Calculated properties

Lu$_2$ZrO$_5$ (Cmcm, orthorhombic) / r2SCAN meta-GGA / calculated smallest direct gap 4.716 eV
(110)-oriented gadolinium digermanate surface (C2/m, monoclinic), 16.6 Å film / HSE06 hybrid DFT / largest spin moment on one atom 6.844 μB
(10$\bar{1}$0)-oriented Fe$_2$Co$_3$Ge surface (P$\bar{3}$m1, trigonal), 10.3 Å film / r2SCAN meta-GGA (remark: doubtful: it includes the strain energy of another functional's geometry) / surface energy 2.63 J/m²
9R-barium ruthenium trioxide, Sr-on-Ba substitution (site 2 of 2), 1 in 6 / r2SCAN meta-GGA / density of states within about 0.4 eV of the Fermi level 0.588 states/eV per atom